Calculated properties

Formula & Space group & Theory & Result \\
\hline
Na2CdSnO4 & P2/m & r²SCAN & electron effective mass 0.32 mₑ \\
tantalum aluminum germanide Ta$_5$AlGe$_2$ & I4/mcm & r²SCAN & average volume per atom 16.7 Å³/atom \\
Ni-Zn-Ga compound Ni$_{12}$ZnGa$_3$ & P4/mmm & r²SCAN & free-carrier plasma frequency 4.00 eV; RMS Fermi velocity 3.58 ×10⁵ m/s; bulk resistivity × electron mean free path 12.5 ×10⁻¹⁶ Ω m²; lowest plasma frequency ω$_p$ 3.46 eV; plasma frequency along the direction where it is highest 4.25 eV; product of resistivity and electron mean free path along the most favourable axis 11.0 ×10⁻¹⁶ Ω m² \\
LaMg2Au4In & R-3m & r²SCAN & density of states at the Fermi level 0.44 per eV per atom \\